Simulation summary

compound & symmetry & system & theory & remark & result \\
\hline
MgSnSb2 & Ima2 & - & MACE-MPA-0 (machine-learned potential) & - & frequency of the lowest Γ-point optical mode (negative values denote imaginary frequencies) -94.05 cm^-1 \\
TiSn3O8 & Immm & -3% uniaxial strain along [100] & rigid-ion Morse (force field) & - & frequency of the lowest Γ-point optical mode (negative values denote imaginary frequencies) 136.7 cm^-1 \\
BaReBi2 & I-4m2 & - & SevenNet-l3i5 (machine-learned potential) & - & frequency of the lowest Γ-point optical mode (negative values denote imaginary frequencies) -98.33 cm^-1 \\
MgBe2Zn3Se6 & P31m & - & PET-OMat-S+D3(BJ) (machine-learned potential) & - & frequency of the lowest Γ-point optical mode (negative values denote imaginary frequencies) 61.74 cm^-1 \\
HfW2TiO8 & Cmm2 & - & PET-OMAD-S (machine-learned potential) & - & frequency of the lowest Γ-point optical mode (negative values denote imaginary frequencies) 107.8 cm^-1 \\
intermetallic NbPt2Ta3 & No. 26 & - & PET-OMat-S (machine-learned potential) & - & frequency of the lowest Γ-point optical mode (negative values denote imaginary frequencies) 39.67 cm^-1 \\
lithium lead silicide Li18Pb5Si3 & No. 156 & - & PET-OMat-S (machine-learned potential) & - & frequency of the lowest Γ-point optical mode (negative values denote imaginary frequencies) 19.37 cm^-1 \\
intermetallic FePd3 & No. 221 & lattice parameters set to FeCo3 values & DFT-r2SCAN & - & frequency of the lowest Γ-point optical mode (negative values denote imaginary frequencies) 225.9 cm^-1 \\
In2AsP & No. 115 & - & GFN1-xTB (tight binding) & - & frequency of the lowest Γ-point optical mode (negative values denote imaginary frequencies) 33.37 cm^-1 \\
Ga2NAs & No. 115 & - & PET-OMat-S (machine-learned potential) & - & frequency of the lowest Γ-point optical mode (negative values denote imaginary frequencies) 106.5 cm^-1 \\
4H-germanium & No. 194 & -1.2% biaxial strain parallel to (0001) & GFN1-xTB (tight binding) & - & frequency of the lowest Γ-point optical mode (negative values denote imaginary frequencies) 40.48 cm^-1 \\
hexagonal hafnium diboride & - & - & CHGNet 0.3.0 (machine-learned potential) & - & frequency of the lowest Γ-point optical mode (negative values denote imaginary frequencies) 231.7 cm^-1 \\
intermetallic Ag2In3 & No. 12 & - & SevenNet-0 (machine-learned potential) & - & frequency of the lowest Γ-point optical mode (negative values denote imaginary frequencies) 28.90 cm^-1 \\
tantalum niobium vanadium oxide TaNbV2O10 & No. 6 & -2.4% biaxial strain parallel to (100) & DFT-r2SCAN & - & frequency of the lowest Γ-point optical mode (negative values denote imaginary frequencies) 32.47 cm^-1; mean electronic dielectric constant ε∞ 4.835; polarization-averaged long-wavelength refractive index 2.199 \\
indium gallium antimonide In2GaSb3 & No. 44 & - & vdW-DF-cx & - & frequency of the lowest Γ-point optical mode (negative values denote imaginary frequencies) 36.50 cm^-1 \\
Sc2BiAlO6 & R3 & - & SevenNet-0 (machine-learned potential) & - & frequency of the lowest Γ-point optical mode (negative values denote imaginary frequencies) 116.3 cm^-1 \\
Ga2SeTe2 & - & 2D sheet & DFT-PBE & - & frequency of the lowest Γ-point optical mode (negative values denote imaginary frequencies) -43.21 cm^-1 \\
intermetallic FePdNi2 & No. 160 & - & EAM (force field) & - & frequency of the lowest Γ-point optical mode (negative values denote imaginary frequencies) 70.98 cm^-1 \\
Na2BiPO6 & R-3 & - & MACE-MPA-0 (machine-learned potential) & - & frequency of the lowest Γ-point optical mode (negative values denote imaginary frequencies) 67.45 cm^-1 \\
tantalum niobium phosphide TaNb2P3 & No. 139 & - & SevenNet-l3i5 (machine-learned potential) & doubtful: it relaxed to a cell whose proportions differ from the given one's by over 8% & frequency of the lowest Γ-point optical mode (negative values denote imaginary frequencies) 29.27 cm^-1 \\
scandium indium nitride ScInN2 & No. 166 & pressurized to 4 GPa & PET-MAD-S 1.6+D3(BJ) (machine-learned potential) & - & frequency of the lowest Γ-point optical mode (negative values denote imaginary frequencies) 168.2 cm^-1 \\
lithium barium phosphide LiBaP & No. 187 & - & DFT-PBEsol & - & frequency of the lowest Γ-point optical mode (negative values denote imaginary frequencies) 107.3 cm^-1 \\
lithium aluminum disulfide & No. 160 & - & PBE+D3(BJ) & - & frequency of the lowest Γ-point optical mode (negative values denote imaginary frequencies) 83.60 cm^-1 \\
potassium ruthenium manganese arsenide KRuMnAs2 & No. 119 & - & PET-OMat-S (machine-learned potential) & - & frequency of the lowest Γ-point optical mode (negative values denote imaginary frequencies) 94.66 cm^-1 \\
zinc silicon nitride & No. 160 & - & PBE+D3(BJ) & - & frequency of the lowest Γ-point optical mode (negative values denote imaginary frequencies) 162.7 cm^-1 \\
KCuVN2 & P-4m2 & - & SevenNet-0 (machine-learned potential) & - & frequency of the lowest Γ-point optical mode (negative values denote imaginary frequencies) -166.7 cm^-1 \\
intermetallic TiMoCu6 & No. 25 & - & PET-OMAD-S (machine-learned potential) & - & frequency of the lowest Γ-point optical mode (negative values denote imaginary frequencies) 101.7 cm^-1 \\
SnSi2CGe2 & No. 156 & - & PET-OMat-S (machine-learned potential) & - & frequency of the lowest Γ-point optical mode (negative values denote imaginary frequencies) 34.69 cm^-1 \\
aluminium iodide & - & 2D sheet & DFT-PBE & - & frequency of the lowest Γ-point optical mode (negative values denote imaginary frequencies) 46.64 cm^-1 \\
hexagonal close-packed zirconium & - & -1.2% biaxial strain parallel to (0001) & PET-MAD-S 1.6 (machine-learned potential) & - & frequency of the lowest Γ-point optical mode (negative values denote imaginary frequencies) 86.37 cm^-1 \\
GaSBr & No. 59 & - & rVV10 & - & frequency of the lowest Γ-point optical mode (negative values denote imaginary frequencies) -108.8 cm^-1 \\
B2Te5 & No. 87 & - & PET-OMAD-S (machine-learned potential) & - & frequency of the lowest Γ-point optical mode (negative values denote imaginary frequencies) 78.80 cm^-1 \\